Calculated properties

r2SCAN gives the (100) surface of TaMg₂La₂Sr₂SbO₁₂ (space group P1) a surface energy of 1.48 J/m².
r2SCAN gives Ir₂HfY (space group Fm3̄m) a magnetic moment of 0.00 μB per atom.
r2SCAN gives the (101̄0) surface of CuMgLa (space group P6̄2m) a work function of 2.82 eV.
TDDFT on the F centre (PBE0, in an embedded cluster) predicts that rock-salt SrTe (space group Fm-3m) has a mean energy of the F centre's absorption band by TDDFT of 2.03 eV, a photon energy of the lowest part of the F centre's band by TDDFT of 2.03 eV and a splitting of the F centre's band by TDDFT of 0.00 eV.
HSE06 gives C₅₃O (space group F4̄3m) a volume of 5.6 Å³ per atom.
optB88-vdW predicts that ordered SnTe₀.₅Se₀.₅ (space group Pmc2₁) has a formation energy of -0.37 eV per atom.
r2SCAN gives TiNiZn2 (space group F-43m) a shear modulus of 54 GPa and a Young's modulus of 144 GPa.
r²SCAN+rVV10 predicts that RuPtTe₄ (space group P2₁/c) has a magnetic moment of 0.00 μB per atom.
G0W0 from r²SCAN predicts that ScSm₂Ba₃Li₃O₉ (space group C222₁) (remark: 4f levels left out) has a computed band gap by G0W0 of 5.04 eV.
r2SCAN predicts that La₃₂BaCsAs₃₀ (space group P422) has a formation energy of -1.41 eV per atom.
r2SCAN predicts that V₂ScO₄ (space group P3₁21) has a formation energy of -2.93 eV per atom.
r²SCAN+U+rVV10 predicts that Fe₁₀O₁₁ (space group C2) has a largest atomic moment of 3.63 μB, a magnetisation of 0.00 T and a lead of parallel spins over the best other order of -89 meV per magnetic atom.
r²SCAN+U predicts that CuFe7Zr8F48 (space group C2/m) has a formation energy of -3.43 eV per atom.
r2SCAN predicts that Ti₄LuGd₃O₁₄ (space group R3̄m) has a bulk modulus of 204 GPa.
r2SCAN predicts that the (100) surface of ZnOHF (space group Pnma) has a surface energy of 0.53 J/m².
r²SCAN+rVV10 predicts that the (110) surface of AlGeSe₄ (space group I4̄2m) has a work function of 5.52 eV.
r2SCAN predicts that NbS2 (space group I4/mcm) has a shear modulus of 16 GPa and a Young's modulus of 40 GPa.
r2SCAN predicts that CmTi2O6 (space group C2/m) has a density of 6.52 g/cm³, an energy above competing phases of 48 meV/atom and a cohesive energy of 6.57 eV/atom.
r2SCAN predicts that Sn₄Fe₆Mo (space group I4/mmm) has a formation energy of 0.21 eV per atom.
the study of doping limits (r²SCAN+rVV10, against HSE06's band edges) predicts that SrLaSbSe4 (space group Pnma) has a p-type doping limit above the valence-band top of 0.63 eV, a n-type doping limit below the conduction-band bottom of 0.80 eV and a lower doping limit of 0.63 eV.
r2SCAN predicts that Au2Rh2O7 (space group Fd-3m) has a formation energy of -0.37 eV per atom.
r2SCAN predicts that sillenite-type Bi₁₂SiO₂₀ has a density of 9.08 g/cm³, an energy above competing phases of -13 meV/atom and a cohesive energy of 4.16 eV/atom. In the lab, it shows a density of 9.2 g/cm³ (sillenite).
r2SCAN predicts that Zn₁₅Mg₃Ge₂F₄₀ (space group P1) has a magnetic moment of 0.00 μB per atom.
r2SCAN gives Ni₄Co₅ (space group I4/mmm) a magnetic moment of 1.31 μB per atom.
r²SCAN+rVV10 predicts that Na3SbO (space group Cmc21) has a bulk modulus of 26 GPa.
r2SCAN predicts that TbLu3Fe4Si8 (space group Pm) has an energy above competing phases of 16 meV/atom and a states at Fermi level of 0.33 per eV per atom.
r²SCAN+rVV10 predicts that HfIn₂I₆ (space group P2₁/c) has a formation energy of -0.82 eV per atom.
the study of doping limits (r²SCAN, against HSE06's band edges) gives ErCsS₂ (space group R3̄m) a p-type doping limit above the valence-band top of -0.12 eV and a n-type doping limit below the conduction-band bottom of -0.58 eV.
r²SCAN+rVV10 predicts that Hf₂Sc₃N₅ (space group I4/mmm) has a mean surface energy of the equilibrium shape of 1.82 J/m², a flatness of the equilibrium shape of 1.05, an elongation of the equilibrium shape of 1, a sphericity of the equilibrium shape of 0.81 and a formation energy of a 5 nm particle of -2.030 eV per atom.
r2SCAN gives Mn₂GeS₄ (space group I4̄) a density of 3.37 g/cm³, an energy above competing phases of 18 meV/atom and a cohesive energy of 3.96 eV/atom. Experimentally, Mn2GeS4 (olivine, Pnma) has a density of 3.56 g/cm³ (pycnometry).
r2SCAN gives Ru₃O₃F₈ (space group P4/mcc) (remark: with most of the surface rearranged) a mean surface energy of the equilibrium shape of 0.45 J/m², a flatness of the equilibrium shape of 1, a sphericity of the equilibrium shape of 0.88 and a formation energy of a 5 nm particle of -1.563 eV per atom.
r2SCAN predicts that TiTa4N5 (space group R-3m) has a density of 13.36 g/cm³, an energy above competing phases of 55 meV/atom, a cohesive energy of 7.47 eV/atom and a states at Fermi level of 0.19 per eV per atom.